Computed values

cubic Ni2TiO4 (nickel orthotitanate) (Fd-3m) by r²SCAN+U -> E_form -2.1 eV/atom
cubic K2TaSbO6 (Fm-3m), temperature: 300 by Boltzmann equation in the hybrid HSE06 -> direction-averaged lattice thermal conductivity κ_lat at 300 K from the HSE06 phonon BTE 18.68 W m-1 K-1, lattice thermal conductivity along the least conductive direction at 300 K (BTE, HSE06) 18.68 W m-1 K-1, max-to-min anisotropy ratio of the phonon thermal conductivity at 300 K from HSE06 BTE calculations 1.00, average fractional linewidth Γ/ω at T = 300 K from the HSE06 phonon BTE 0.89 %, off-diagonal fraction κ_OD/κ_L at 300 K from phonon Boltzmann transport at the HSE06 level 2.49 %